diffusion of the pair of substitutional Sn and a vacancy on Si sites along the (113) twin boundary in C54 TiSi2, lattice parameters labelled so that a < b < c | PBEsol (remark: not checked against measurements) | energy of the defect at the boundary minus that of the same defect in bulk TiSi₂ -2.69 eV